First-principles data

At the r²SCAN+rVV10 level, a C atom (in C6H16N2Ti; bonded to 3 H and C; one of 2 alike) of the adsorbed product of the step O-H* + O-Ti(NEtMe)3* → (O)2Ti(NEtMe)2* + HNEtMe (earlier: Ti(NEtMe)4 binds at O-H and loses NEtMe as HNEtMe) on hydroxylated anatase TiO2(001), with 4.7 terminal OH per nm² (coverage 0.78 per nm²) (remark: the real surface's full reconstruction is left out; the product may have lower forms) shows a d_C-H of 1.09 Å, a bonded C–C distance of 1.53 Å and a height h above the top non-H atom of the adsorbate-free slab of 4.5 Å.
According to r²SCAN+rVV10, a C atom (bonded to 3 H and C; one of 4 alike) of intact adsorbed Hf(OEt)4 on amorphous SiO2 with 4.1 OH per nm² (coverage 0.34 per nm²) (remark: one small patch, and a learned potential made the glass; the surface is metastable, as it has a lower form; at best metastable, as a reacted form is lower) has a d_C-H of 1.09 Å, a bonded C–C distance of 1.51 Å and a height h above the top non-H atom of the adsorbate-free slab of 0.1 Å.